First-principles data

Within r²SCAN+U+rVV10, FeZrI6 (space group P-31m) is found to have a largest magnetic moment from the spin density integrated over an atomic sphere of 3.63 Bohr magnetons.
Within r²SCAN+rVV10, tetragonal Bi₂Mg (space group I4/mmm) is found to have a reflectance (λ = 450 nm) of 63 %, a reflectance (λ = 550 nm) of 66 %, a reflectance (λ = 633 nm) of 72 % and a reflectance (λ = 650 nm) of 73 %.
La2ScRh4P3 (space group P-4m2) was studied in DFT-r2SCAN, where its bulk modulus equals 144 GPa.
YAg3Zn2 (space group P63/mmc) was studied in DFT-r2SCAN, where its shear modulus equals 25.4 GPa, its E equals 69.2 GPa, its Poisson's ratio equals 0.36, its crystallographic density Dx equals 8.07 g/cm³, its bulk modulus of elasticity equals 79.9 GPa and its elastic anisotropy index Aᵁ equals 0.18.
Within r²SCAN+U, KTi2F7 (space group P2/m) is found to have a mean Ti spin magnetic moment including the spin polarization it induces of 1 Bohr magnetons.
rhombohedral VCr₃GaTe₈ (space group R3m) was studied in r²SCAN+rVV10, where its electronic DOS at the Fermi energy equals 0.15 per eV per atom.
monoclinic AuPd₄Ba₇ (space group Cm) was studied in DFT-r2SCAN, where its plasma frequency ωp equals 2.05 eV, its √⟨v_F²⟩ equals 3.30 ×10⁵ m/s, its figure of merit ρ0λ equals 42.0 ×10⁻¹⁶ Ω m², its min. plasma freq. equals 1.77 eV, its maximum plasma frequency equals 2.40 eV and its ρ × λ (best axis) equals 31.9 ×10⁻¹⁶ Ω m².
YPSe2S2 (space group P-1) was studied in r²SCAN+rVV10 shifted to the HSE06 gap, where its long-wavelength limit of the optical refractive index n∞ equals 2.41, its clamped-ion dielectric permittivity ε(∞) equals 5.79, its refractive index at a wavelength of 589 nm equals 2.56, its optical anisotropy Δn in the long-wavelength limit equals 0.201, its birefringence at 589 nm equals 0.230 and its threshold energy for direct absorption of 1 per micrometer equals 2.45 eV.